According to DFT (PBEsol), the band of the symmetric N-C stretch of CH3 bonded to N (one mode per cell) at the reacting site before the step O-H* + (O)2Hf(C5H5)(NMe2)* → (O)3Hf(C5H5)* + HNMe2 (earlier: HfCp(NMe2)3 binds at O-H and loses NMe2 as HNMe2, then the grafted group loses NMe2 as HNMe2 to another O-H) on amorphous SiO2 with 4.1 OH per nm² (1.5 nm² cell) (remark: one small patch, and a learned potential made the glass) has a mean bond distance of the stretching bonds of 1.449 Å.